DFT results

[r2SCAN+rVV10] bare Si(001) slab with 2×1 surface periodicity, reaction AlCl3(g) → AlCl2* + Cl* (dissociative adsorption; the two halves go to the two atoms of one dimer) at whichever two nearby dimer atoms give the lowest path (bare Si and bare Si), 2.36 nm² cell: change in zero-point energy upon adsorption, before any reaction = 0.03 eV, ZPE correction to the reaction energy, separated reactants to product = 0.04 eV